Simulation summary

r²SCAN gives ScZr2 (Cmcm) a total e–ph coupling constant of 0.43, a percentage of the electron-phonon coupling constant λ from the three lowest branches of 19 %, a SC transition temperature (Tc) of 0.48 K, an anisotropic superconducting transition temperature of 0.51 K, a McMillan superconducting critical temperature of 0.54 K and a superconducting transition temperature from the Allen–Dynes formula of 0.55 K.